First-principles data

At the LAK on r2SCAN geometries level, bulk AlAs (F-43m) in which 1.56% of the aluminum sites are occupied by germanium (impurity density 3.4×10²⁰ cm⁻³) (regularly spaced neutral dopants, constrained to the pristine r2SCAN cell, no SO coupling) (remark: not checked against measurements) shows a calculated mean energy of the majority-spin Ge s level in the gap (above the valence band edge) of 1.85 eV, a calculated bottom of the majority-spin Ge s level in the gap (above the valence band edge) of 1.58 eV, a calculated top of the majority-spin Ge s level in the gap (above the valence band edge) of 1.92 eV, a filling of the majority-spin Ge s level in the gap of 98 % and a share on Ge of the majority-spin Ge s level in the gap of 30 %.